According to r²SCAN+rVV10, polar orthorhombic (Pca21) Hf0.5Zr0.5O2 with Sr on 6.25% of the cation sites and compensating vacancies on 3.12% of the O sites (clamped to the polar phase's (111) plane at +2% biaxial strain, in its own lowest orientation, one quasi-random Hf15Zr15Sr2O62 cell) (remark: the best-oriented polar phase is strongly distorted) has a mean Bader net atomic charge on strontium of 1.60 e, a mean Bader net atomic charge on hafnium of 2.72 e, a mean Bader net atomic charge on zirconium of 2.68 e and a mean Bader net atomic charge on oxygen of -1.36 e.
At the RPBE ΔSCF on r²SCAN+rVV10 geometries level, a surface O atom (bonded to 3 Ru, and to Hf of the adsorbate; 0.1 Å above the adsorbate-free surface's top heavy atom) beside intact adsorbed Hf(MeCp)2Me(OMe) on Ru(0001) surface with a 1/4 ML p(2×2) oxygen adlayer in hcp hollow sites (areal coverage of 0.57 per square nanometer) (remark: its lab check passed, but had no case like this; at best metastable, as a reacted form is lower) shows an O 1s binding energy (referenced to the Fermi level, calibrated to one measured line) of 530.58 eV.
According to PBEsol on rescaled r²SCAN geometries, brittle cleavage along a (100) sheet of Ge solutes occupying Mo lattice sites in Mo (Im-3m) (Γ_Ge = 2.52 nm⁻² (1 per 4 primitive 2D cells), cell charge q = 0, cleaved between atomic planes spaced by 1.58 Å) (remark: not checked against measurements; may be of another magnetic state) has an ideal work of separation to form two relaxed surfaces of 6.28 J/m2.
According to r²SCAN+rVV10, Hf(NMe2)4 adsorbed on bare IrO2(110) (coverage 0.83 per nm², reacted: split into HfC8H23N4 (on Ir and O) and H (on Ir), 1 C-H bond opened) (remark: this method missed its lab check; the thin slab distorts) has a reactive adsorption energy E_ads vs. gas-phase adsorbate (more negative = stronger binding) of -7.67 eV.
According to optB88-vdW//rev-vdW-DF2, SiH3CH3/Si-terminated TaSi2(10-12) with an F precoverage of 15.7 nm⁻² (surface cell area 1.53 nm²) (remark: the same calculation in rev-vdW-DF2 missed its lab check on clean surfaces; the surface itself rearranges; the layer rearranges into a lower form than its reference; the layer has a lower arrangement that the search missed; the search may have missed a lower arrangement of the layer; may include a further rebuilding of the surface) has an adsorption energy, with more negative values meaning stronger binding of -0.37 eV.
At the RPBE//rev-vdW-DF2 level, O2(ads) → 2 O(ads) on acac-covered Ir(111) (3.1 ligands nm⁻²) (1.61 nm² cell, acac: acetylacetonate) (remark: the layer has a lower arrangement that the search missed; counts from the reactant's rearranged layer; the search may have missed a lower arrangement of the layer; the clean surface's cell may differ in width) shows a transition-state energy relative to that on the clean surface, both referenced to the gas phase of 0.53 eV.
At the PBEsol ΔSCF on r²SCAN+rVV10 geometries level, a surface Ga atom (bonded to 4 O, and to O of the adsorbate; 1.9 Å below the adsorbate-free surface's top heavy atom) beside the adsorbed product of the step OH* + MeOH → OMe* + H2O on hydroxylated (010) surface of β-Ga2O3 with OH densities of 5.8 nm⁻² (terminal) and 5.8 nm⁻² (bridging) (areal coverage of 0.73 per square nanometer) (remark: its lab check passed, but had no case like this; the product may have lower forms) shows an EB(Ga 2p3/2) − EB(substrate Ga 2p3/2) of 0.08 eV.
At the harmonic transition-state theory on optB88-vdW//rev-vdW-DF2 level, the reaction Al(CH3)3* → Al(CH3)2* + CH3* on Al-terminated γ-TiAl(110) precovered with 6.6 I per nm² (surface cell area 1.37 nm²) (remark: the same calculation in rev-vdW-DF2 missed its lab check on clean surfaces' barriers; the surface itself rearranges; the saddle has no imaginary mode on a rigid slab; the layer rearranges into a higher form than its reference, and a lower one may exist; may include a further rebuilding of the surface; getting through the layer probably has a higher barrier; may be too fast, as any rise to the separated fragments isn't counted) shows a log10(k1/s⁻¹), forward step, T = 200 °C of -13.6, a log10(k1/s⁻¹), forward step, T = 300 °C of -9.6 and a log10(k1/s⁻¹), forward step, T = 400 °C of -6.8.